Calculated properties

* NaCa2MnCl8 [P2/m]: r²SCAN+U+rVV10 shifted to the HSE06 gap refractive index at 31° from [001] at a wavelength of 589 nm 1.72, index of refraction for b-polarized light (589 nm) 2.00, index of refraction at 589 nm along a principal axis tilted 32° from a 2.02
* CeTh2O6 [P-3m1]: r²SCAN shifted to the HSE06 gap RI at 589 nm (polarization ⊥ c) 2.24, n (E ∥ c, λ = 589 nm) 2.23
* C18H16N2O2S2 [P-1]: r²SCAN+rVV10 shifted to the HSE06 gap refractive index at 589 nm for light polarized at 58° to b 1.79, index of refraction at 589 nm along a principal axis tilted 30° from a 1.96, refractive index at 10° from [001] at a wavelength of 589 nm 2.08
* InGaMo2O8 [P-3m1]: r²SCAN+U shifted to the HSE06 gap RI at 589 nm (polarization ⊥ c) 2.08, n (E ∥ c, λ = 589 nm) 2.09
* FeLa3SrLiO8 [Amm2]: r²SCAN+U shifted to the HSE06 gap refractive index for 589 nm light polarised parallel to the a-axis 2.24, index of refraction for b-polarized light (589 nm) 2.23, n (E ∥ c, λ = 589 nm) 2.17
* ordered BiIn0.5Ga0.5O3 [P2_1/c]: r²SCAN shifted to the HSE06 gap index of refraction for b-polarized light (589 nm) 2.45, refractive index at 11° from [001] at a wavelength of 589 nm 2.47, index of refraction at 589 nm along a principal axis tilted 24° from a 2.49
* CuNa2P4O12 [C2/c]: r²SCAN shifted to the HSE06 gap index of refraction at 589 nm along a principal axis tilted 44° from a 1.52, refractive index at 38° from [001] at a wavelength of 589 nm 1.54, index of refraction for b-polarized light (589 nm) 1.57
* C2H7CuNO6P2 [P21/c]: r²SCAN+rVV10 shifted to the HSE06 gap refractive index at 3° from [001] at a wavelength of 589 nm 1.60, RI at 589 nm (almost normal to the bc plane) 1.63, index of refraction for b-polarized light (589 nm) 1.65
* CeEu2TaO6 [P21/c]: r²SCAN+U shifted to the HSE06 gap RI at 589 nm (almost normal to the bc plane) 2.58, refractive index at 10° from [001] at a wavelength of 589 nm 2.67, index of refraction for b-polarized light (589 nm) 2.69
* copper indium zirconium telluride CuInZrTe3 [P2_1/m]: r²SCAN shifted to the HSE06 gap with spin–orbit coupling RI at 589 nm (close to the ab-plane normal) 4.36, index of refraction for b-polarized light (589 nm) 4.06, index of refraction at 589 nm along a principal axis tilted 4° from a 4.26
* Li3PmSc2S6 [C2/m]: r²SCAN shifted to the HSE06 gap refractive index along c* at a wavelength of 589 nm 2.46, index of refraction for b-polarized light (589 nm) 2.63, refractive index for 589 nm light polarised parallel to the a-axis 2.63
* SrB2Se4 [R-3]: r²SCAN+rVV10 shifted to the HSE06 gap RI at 589 nm (polarization ⊥ c) 2.60, n (E ∥ c, λ = 589 nm) 2.05
* Cs2CaTe2O6 [R-3m]: r²SCAN shifted to the HSE06 gap RI at 589 nm (polarization ⊥ c) 1.90, n (E ∥ c, λ = 589 nm) 1.76
* Ca3SbN [P6_3/mmc]: r²SCAN shifted to the HSE06 gap RI at 589 nm (polarization ⊥ c) 3.36, n (E ∥ c, λ = 589 nm) 3.26
* MnLiAs2O7 [P1]: r²SCAN+U shifted to the HSE06 gap refractive index at 31° from [001] at a wavelength of 589 nm 1.83, refractive index at 589 nm for light polarized at 43° to b 1.89, index of refraction at 589 nm along a principal axis tilted 50° from a 1.97
* rubidium titanium bromide Rb3Ti2Br9 [Cmc2_1]: r²SCAN+U+rVV10 shifted to the HSE06 gap refractive index for 589 nm light polarised parallel to the a-axis 1.98, index of refraction for b-polarized light (589 nm) 1.95, n (E ∥ c, λ = 589 nm) 1.99